We ran GGA-PBEsol on Cu4TiS4 (I-42m) (-1.5% biaxial strain in the (001) plane) and found that its strain perpendicular to the (001) plane is 1.692 %.
When KLaTi2O6 (P4/mmm) (-1.2% biaxial strain in the (001) plane) is calculated with GGA-PBEsol, the strain perpendicular to the (001) plane is 0.898 %.
We ran GGA-PBEsol on Pb2TiSnO6 (I4mm) (-0.5% biaxial strain in the (001) plane) and found that its strain perpendicular to the (001) plane is 0.538 %.
When MgPb (P4/mmm) (+1.2% biaxial strain in the (001) plane) is calculated with GGA-PBE, the strain perpendicular to the (001) plane is -0.897 %.
We ran GGA-PBEsol on chalcopyrite zinc tin antimonide (+1.2% biaxial strain in the (001) plane) and found that its strain perpendicular to the (001) plane is -1.269 %.
When α-tin(II) oxide (+3% biaxial strain in the (001) plane) is calculated with rev-vdW-DF2, the strain perpendicular to the (001) plane is -2.549 %.
We ran DFT-LDA on Fe2Co3Ni3 (P-4m2) (+0.5% biaxial strain in the (001) plane) and found that its strain perpendicular to the (001) plane is -0.598 %.
When ZnCNi3 (Pm-3m) (+1% biaxial strain in the (001) plane) is calculated with GGA-PBE (remark: doubtful), the strain perpendicular to the (001) plane is -0.618 %.
When TiMoRh3Co3 (P4mm) (+1.6% biaxial strain in the (001) plane) is calculated with GGA-PBEsol, the strain perpendicular to the (001) plane is -1.537 %.
We ran r²SCAN on tetragonal Nb5Ge3 (+2% biaxial strain in the (001) plane) and found that its strain perpendicular to the (001) plane is -1.480 %.
We ran GGA-PBEsol on NbP (niobium monophosphide) (I41md) (+1% biaxial strain in the (001) plane) and found that its strain perpendicular to the (001) plane is -0.987 %.
When Cu2PbGeS4 (I-4) (+2.4% biaxial strain in the (001) plane) is calculated with r²SCAN, the strain perpendicular to the (001) plane is -3.438 %.
We ran r²SCAN on Ti3PdSi4 (Pm) (+2% biaxial strain in the (001) plane) and found that its strain perpendicular to the (001) plane is -2.764 %.
We ran DFT-LDA on Y6AlC2Pb (P4/mmm) (-3% biaxial strain in the (001) plane) and found that its strain perpendicular to the (001) plane is 1.108 %.
When Co2HfSi2 (I4/mmm) (-1.5% biaxial strain in the (001) plane) is calculated with GGA-PBE, the strain perpendicular to the (001) plane is 1.127 %.
We ran GGA-PBEsol on ZrNbCN (P4/mmm) (+3.6% biaxial strain in the (001) plane) and found that its strain perpendicular to the (001) plane is -1.167 %.
When defect chalcopyrite CdAl2Te4 (-3% biaxial strain in the (001) plane) is calculated with DFT-LDA, the strain perpendicular to the (001) plane is 3.197 %.
When Pt5Rh3 (I4/mmm) (-0.5% biaxial strain in the (001) plane) is calculated with GGA-PBEsol, the strain perpendicular to the (001) plane is 0.581 %.
We ran rVV10 on ZnO (zinc monoxide) (P4/mmm) (+1.2% biaxial strain in the (001) plane) and found that its strain perpendicular to the (001) plane is 0.159 %.
When RuCo2Ni2Si10 (I4mm) (-1.5% biaxial strain in the (001) plane) is calculated with GGA-PBEsol, the strain perpendicular to the (001) plane is 1.985 %.
When CuGaSi (P4/nmm) (-3% biaxial strain in the (001) plane) is calculated with GGA-PBE, the strain perpendicular to the (001) plane is 4.728 %.
When Na2Li3F5 (I4/mmm) (+1.5% biaxial strain in the (001) plane) is calculated with GGA-PBEsol, the strain perpendicular to the (001) plane is -0.780 %.
When Ge2CO2 (I-4m2) (-2.4% biaxial strain in the (001) plane) is calculated with PBE+D3(BJ), the strain perpendicular to the (001) plane is 3.521 %.
We ran r²SCAN on WTiO4 (I-4m2) (+3% biaxial strain in the (001) plane) and found that its strain perpendicular to the (001) plane is -1.055 %.
When perovskite SrTaNO2 (I4/mcm) (+2.4% biaxial strain in the (001) plane) is calculated with GGA-PBEsol, the strain perpendicular to the (001) plane is -1.034 %.
We ran GGA-PBE on Ni6InAs (P4/mmm) (-1% biaxial strain in the (001) plane) and found that its strain perpendicular to the (001) plane is 1.153 %.
We ran GGA-PBEsol on NbAs (niobium monoarsenide) (I41md) (+2% biaxial strain in the (001) plane) and found that its strain perpendicular to the (001) plane is -2.056 %.
We ran DFT-LDA on CaCuO2 (P4/mmm) (+1.2% biaxial strain in the (001) plane) and found that its strain perpendicular to the (001) plane is -0.460 %.
We ran GGA-PBEsol on Fe2PtNi9 (P4/mmm) (+1% biaxial strain in the (001) plane) and found that its strain perpendicular to the (001) plane is -1.189 %.
When Mn3Al (I4/mmm) (-1% biaxial strain in the (001) plane) is calculated with GGA-PBEsol, the strain perpendicular to the (001) plane is 1.629 %.
We ran GGA-PBE on SrCaRu2O6 (I-42m) (-1.2% biaxial strain in the (001) plane) and found that its strain perpendicular to the (001) plane is 0.917 %.
When MoGeSi (I4mm) (+1% biaxial strain in the (001) plane) is calculated with GGA-PBE, the strain perpendicular to the (001) plane is -0.403 %.